Computed values

[r2SCAN+rVV10] orthorhombic CsReBrCl3 (Ama2, No. 40): avg. Bader vol. (Cs) = 37.4 Å^3, avg. Bader vol. (Re) = 13.7 Å^3, avg. Bader vol. (Br) = 31.3 Å^3, avg. Bader vol. (Cl) = 29.6 Å^3
[DFT (r2SCAN)] orthorhombic Mn5Ru6Ge (Cmmm, No. 65): volume per atom = 13.4 Å³ per atom
[DFT (r2SCAN)] Ca2Pt3Ge4 (Cmce): unscreened Drude ħω_p = 3.66 eV, smallest eigenvalue of the unscreened plasma frequency tensor = 3.38 eV, lowest plasmon energy = 14.70 eV, plasmonic figure of merit −ε′/ε″ at 633 nm = 0.23, absorptance averaged over the solar spectrum in the opaque limit = 39 %, fraction of daylight transmitted by a 10-nm-thick film = 26 %
[DFT (r2SCAN)] orthorhombic Ti2MnRh3 (Cmmm, No. 65): Mn quadrupolar coupling constant CQ (absolute value) = 6.61 MHz, highest pure quadrupole resonance frequency of manganese = 1.98 MHz
[DFT (r2SCAN)] orthorhombic SrSn4 (Imma, No. 74): avg. Bader vol. (Sr) = 20.2 Å^3, avg. Bader vol. (Sn) = 31.2 Å^3
[DFT (r2SCAN)] hexagonal Nb3AsSe3 (P6_3/m, No. 176): theoretical electronic band gap = 0.00 eV
[DFT (r2SCAN)] monoclinic RbCoNbS3 (P2_1/m, No. 11): Co quadrupolar coupling constant CQ (absolute value) = 38.0 MHz, highest pure quadrupole resonance frequency of cobalt = 7.73 MHz, EFG Vzz (Nb) = -6.44 ×10²¹ V/m², Nb-site field-gradient asymmetry parameter = 0.34, Nb quadrupolar coupling constant CQ (absolute value) = 49.8 MHz, highest pure quadrupole resonance frequency of niobium = 8.22 MHz
[r2SCAN+rVV10 shifted to the HSE06 gap] trigonal KSmMgCl6 (P-31c, No. 163): index of refraction at 589 nm for light polarized perpendicular to the c-axis = 1.69, refractive index nc at 589 nm = 1.66